{"compound": "RbCuRu2O6", "space_group": "P-1", "method": "r2SCAN+rVV10", "maximum on-site magnetic moment [μ_B]": 0.62, "μ_0M_s [T]": 0.00, "energy change from FM to the most stable non-FM ordering [meV per magnetic atom]": -14}
{"compound": "SrYbO2", "space_group": "R-3m", "method": "DFT-r2SCAN", "net magnetization [Bohr magnetons per atom]": 0.0}